DFT results

At the PET-OMat-S (machine-learned potential) level, NaSbTe2 [No. 123] shows a volume per atom of 30.7 A^3/atom.
At the r2SCAN level, In2BSb3 [No. 164] (-2% (11-20) biaxial strain) shows a volume per atom of 23.6 A^3/atom.